We ran r²SCAN ΔSCF on the Ga–Cu complex (Ga_Al–Cu_i) in alpha-aluminium oxide (R-3c) (charge +1, atom: Cu with 6 O at 2.05 to 2.07 Å and 2 Al at 2.18 to 2.20 Å, part of the defect) (remark: such values missed their lab check, which had only other elements) and found that its Cu 2p binding energy minus that of copper substituting for aluminum in charge state -2 is 2.72 eV, its initial-state contribution to the Cu 2p core-level shift relative to substitutional Cu on the Al site in charge state -2 is 2.58 eV and its final-state screening term in ΔE_B(Cu 2p) relative to Cu_Al(q = -2) is 0.14 eV.